[r2SCAN+rVV10] Si-doped tetragonal HfO2 (P42/nmc) with 6.25% of the cation sites substituted, clamped to the polar phase's (001) plane at -1% biaxial strain, in its own lowest orientation, one quasi-random Hf30Si2O64 cell (remark: the tetragonal cell is distorted, and is tetragonal only on average): average transverse effective charge Z*T of Si = 3.90 e, average transverse effective charge Z*T of Hf = 5.19 e, average transverse effective charge Z*T of O = -2.56 e
[r2SCAN+rVV10] polar orthorhombic (Pca21) Hf0.5Zr0.5O2 with Si on 3.12% of the cation sites, stress-free, one quasi-random Zr16Hf15SiO64 cell: average transverse effective charge Z*T of Si = 4.10 e, average transverse effective charge Z*T of Hf = 5.24 e, average transverse effective charge Z*T of Zr = 5.32 e, average transverse effective charge Z*T of O = -2.62 e
[r2SCAN+rVV10] Si-doped tetragonal ZrO2 (P42/nmc) with 12.5% of the cation sites substituted, stress-free, one quasi-random Zr28Si4O64 cell (remark: the tetragonal cell is distorted, and is tetragonal only on average): average transverse effective charge Z*T of Si = 3.88 e, average transverse effective charge Z*T of Zr = 5.34 e, average transverse effective charge Z*T of O = -2.58 e
[r2SCAN+rVV10] monoclinic (P21/c) Hf0.5Zr0.5O2 with Si on 3.12% of the cation sites and uncompensated vacancies on 1.56% of the O sites, stress-free, one quasi-random Zr16Hf15SiO63 cell: average transverse effective charge Z*T of Si = 4.12 e, average transverse effective charge Z*T of Hf = 5.21 e, average transverse effective charge Z*T of Zr = 5.11 e, average transverse effective charge Z*T of O = -2.60 e
[r2SCAN+rVV10] monoclinic (P21/c) Hf0.5Zr0.5O2 with Si on 9.38% of the cation sites, stress-free, one quasi-random Zr15Hf14Si3O64 cell (remark: the monoclinic phase is strongly distorted): average transverse effective charge Z*T of Si = 4.00 e, average transverse effective charge Z*T of Hf = 5.15 e, average transverse effective charge Z*T of Zr = 5.22 e, average transverse effective charge Z*T of O = -2.54 e
[r2SCAN+rVV10] monoclinic (P21/c) ZrO2 with Si on 12.5% of the cation sites, with the dopants clustered on neighbouring sites, stress-free, Zr28Si4O64 cell (remark: the monoclinic phase is strongly distorted): average transverse effective charge Z*T of Si = 4.02 e, average transverse effective charge Z*T of Zr = 5.21 e, average transverse effective charge Z*T of O = -2.53 e
[r2SCAN+rVV10] Si-doped tetragonal ZrO2 (P42/nmc) with 6.25% of the cation sites substituted, clamped to the polar phase's (111) plane at +3% biaxial strain, in its own lowest orientation, one quasi-random Zr30Si2O64 cell (remark: the tetragonal cell is distorted, and is tetragonal only on average): average transverse effective charge Z*T of Si = 3.80 e, average transverse effective charge Z*T of Zr = 5.34 e, average transverse effective charge Z*T of O = -2.62 e
[r2SCAN+rVV10] Si-doped tetragonal HfO2 (P42/nmc) with 6.25% of the cation sites substituted, stress-free, one quasi-random Hf30Si2O64 cell (remark: the tetragonal cell is distorted, and is tetragonal only on average; the cell is held, and may deform if free): average transverse effective charge Z*T of Si = 3.87 e, average transverse effective charge Z*T of Hf = 5.21 e, average transverse effective charge Z*T of O = -2.57 e
[r2SCAN+rVV10] polar orthorhombic (Pca21) HfO2 with Si on 6.25% of the cation sites and uncompensated vacancies on 1.56% of the O sites, stress-free, one quasi-random Hf30Si2O63 cell: average transverse effective charge Z*T of Si = 4.37 e, average transverse effective charge Z*T of Hf = 5.12 e, average transverse effective charge Z*T of O = -2.58 e
[r2SCAN+rVV10] tetragonal polymorph of HfO2 (P42/nmc) with 12.5% of its cations replaced by Si so that one cation plane normal to the polar phase's a axis is filled before the adjacent one is started, stress-free, Hf28Si4O64 cell (remark: the tetragonal cell is distorted, and is tetragonal only on average): average transverse effective charge Z*T of Si = 3.77 e, average transverse effective charge Z*T of Hf = 5.17 e, average transverse effective charge Z*T of O = -2.50 e
[r2SCAN+rVV10] monoclinic P21/c ZrO2 doped with 6.25% Si on the cation sites, stress-free, one quasi-random Zr30Si2O64 cell: average transverse effective charge Z*T of Si = 3.88 e, average transverse effective charge Z*T of Zr = 5.27 e, average transverse effective charge Z*T of O = -2.59 e
[r2SCAN+rVV10] Si-doped tetragonal HfO2 (P42/nmc) with 18.8% of the cation sites substituted, stress-free, one quasi-random Hf26Si6O64 cell (remark: the tetragonal cell is distorted, and is tetragonal only on average): average transverse effective charge Z*T of Si = 3.92 e, average transverse effective charge Z*T of Hf = 5.12 e, average transverse effective charge Z*T of O = -2.45 e
[r2SCAN+rVV10] Si- and Ti-codoped o-HfO2 (Pca2₁), Si at 3.12% and Ti at 3.12% of the cation sublattice, stress-free, one quasi-random Hf30SiTiO64 cell: average transverse effective charge Z*T of Si = 4.34 e, average transverse effective charge Z*T of Hf = 5.21 e, average transverse effective charge Z*T of Ti = 5.30 e, average transverse effective charge Z*T of O = -2.59 e
[r2SCAN+rVV10] monoclinic P21/c Hf0.5Zr0.5O2 doped with 6.25% Si on the cation sites, clamped to the polar phase's (111) plane at +3% biaxial strain, in its own lowest orientation, one quasi-random Hf15Zr15Si2O64 cell: average transverse effective charge Z*T of Si = 4.24 e, average transverse effective charge Z*T of Hf = 5.16 e, average transverse effective charge Z*T of Zr = 5.26 e, average transverse effective charge Z*T of O = -2.57 e